Calculated properties

According to RPA@r²SCAN, NO₃Y₄ (Pm3̄m) has a formation energy from the elements of -2.8 eV/atom.